| formula | space group | theory | remark | energy of mixing from CoSi2 and PtSi2 in the Fm-3m structure [meV/atom] |
|---|---|---|---|---|
| Co₃PtSi₈ | Pm3̄m, No. 221 | r2SCAN meta-GGA | doubtful | -0.436 |